Simulation summary

amorphous SiO2 with 1.4 free OH per nm², etch step (*O)3Si(OH) + HF(g) + H2O(g) → (*O)3SiF + H2O(g) + H2O(g) (HF replacing OH, with H2O as the proton's relay), at the Si that starts bonded to O at 1.62, O at 1.63, O at 1.65 and O at 1.66 Å, whose 1.62 Å bond breaks, 1.45 nm² cell
functional: transition-state theory on HSE06-D3(BJ)//r2SCAN+rVV10
remark: r2SCAN+rVV10 missed its lab check on barriers; one patch of a glass that a learned potential made; one site of one small amorphous model; the products lie above the transition state; the surface is metastable, as it has a lower form
decadic logarithm of the barrier-crossing rate constant in s⁻¹ from the adsorbed state at 25 °C: -1.0
decadic logarithm of the barrier-crossing rate constant in s⁻¹ from the adsorbed state at 250 °C: 4.2
decadic logarithm of the barrier-crossing rate constant in s⁻¹ from the adsorbed state at 600 °C: 7.0